Formula; System; Functional; Remark; Result
Ni(CO)₄/SiHCl₃/H₂ thermal ALD process for Ni₂Si on Ni-terminated δ-Ni₂Si(100) (indexed with b < a < c); doses: 10 Pa for 2 s then 100 Pa for 10 s then 100 Pa for 10 s, with 5 s purges; a mean-field microkinetic model on RPBE//rev-vdW-DF2 (worse than guessing on published processes); "this model missed its lab check; growth from the precursor alone may be false; the model has no sink for the precursor's carbon, so any that stays limits growth; unlimited, CVD-like growth from an endless supply of gas, off the film's composition"; "net Ni GPC at 100 °C 59 atoms/nm²; net Si GPC at 100 °C 0.17 atoms/nm²; net Ni GPC at 200 °C 1700 atoms/nm²; net Si GPC at 200 °C 2.0 atoms/nm²"
thermal ALD of NiSi on Ni/Si-terminated NiSi(010) (axes b < a < c) from Ni(iPr-amd)2, then SiH4; doses: 10 Pa for 2 s then 100 Pa for 10 s, with 5 s purges, iPr-amd: N,N'-diisopropylacetamidinate; a mean-field microkinetic model on rev-vdW-DF2 (worse than guessing on published processes); "this model missed its lab check; growth from the precursor alone may be false; the precursor already loosens a ligand as it lands; the model has no sink for the precursor's carbon, so any that stays limits growth; saturation is unsure, as dense layers rebuild the surface; no growth of NiSi, with solid C favoured; that may be false, as this functional puts deposition too far uphill"; "net Ni GPC at 100 °C 0.00 atoms/nm²; net Si GPC at 100 °C 0.00 atoms/nm²; net Ni GPC at 200 °C 0.00 atoms/nm²; net Si GPC at 200 °C 0.00 atoms/nm²"
thermal (plasma-free) ALD of Ni on Ni(111), Ni(CO)₄ + O₂ chemistry; doses: 10 Pa for 2 s then 100 Pa for 10 s, with 5 s purges; a mean-field microkinetic model on r2SCAN+rVV10//rev-vdW-DF2 (worse than guessing on published processes); "this model missed its lab check; the growth of metal is probably false, as such processes give oxides; the model has no sink for the precursor's carbon, so any that stays limits growth; saturation is unsure, as dense layers rebuild the surface; self-limited growth"; net Ni GPC at 100 °C 5.1 atoms/nm²